Calculated properties

| compound | space group | theory | result | measured |
|---|---|---|---|---|
| B4N3P | Cm | GFN1-xTB (tight binding) | me* 1.96 m₀ | - |
| tetragonal Cs2K4Ni2O5 | P42/mnm, #136 | PBE+U | E_f -1.29 eV/atom | - |
| hexagonal Ru2Si | P63/mmc, #194 | DFT (PBEsol) | ρ_calc 9.806 g/cm3; mean NN distance 2.469 Å; lattice parameter a 4.134 Å; length of lattice vector c 5.269 Å; average first-shell bond length around the Ru site 2.671 Å | Ru2Si (Pnma): density 9.749 g/cm³ (X-ray) |
| orthorhombic Cd3SSeTe | Imm2, #44 | r2SCAN+D4 | V/N 29.3 Å^3/atom | - |